First-principles data

lanthanum zinc antimonide La₆Zn₅Sb (Cmmm)
functional: r2SCAN
resistivity × MFP, worst axis: 31.2 ×10⁻¹⁶ Ω m²

rhodium copper indium boride Rh₂CuInB (P4/mmm)
functional: r2SCAN
resistivity × MFP, worst axis: 21.5 ×10⁻¹⁶ Ω m²

La₃Ni₄Zn₇ intermetallic (C2/m)
functional: r2SCAN
resistivity × MFP, worst axis: 26.8 ×10⁻¹⁶ Ω m²

ZrZn4 (Imma)
functional: r2SCAN
resistivity × MFP, worst axis: 19.0 ×10⁻¹⁶ Ω m²

V6CrFe (Cmmm)
functional: r2SCAN
resistivity × MFP, worst axis: 13.3 ×10⁻¹⁶ Ω m²

Ba₂Pt₃Ga₅ intermetallic (Ibam)
functional: r2SCAN
resistivity × MFP, worst axis: 45.0 ×10⁻¹⁶ Ω m²

Hf₂Rh₉Sn intermetallic (P4/mmm)
functional: r2SCAN
resistivity × MFP, worst axis: 14.7 ×10⁻¹⁶ Ω m²

MnFe₂ intermetallic (C2/m)
functional: r2SCAN
resistivity × MFP, worst axis: 47.6 ×10⁻¹⁶ Ω m²